Computed values

crystal & space group & case & method & step in an electron's potential energy across the fault (going towards the cation face) [eV] \\
\hline
BP & F-43m & extrinsic stacking fault on (111) & PBEsol on r2SCAN geometries & -0.097 \\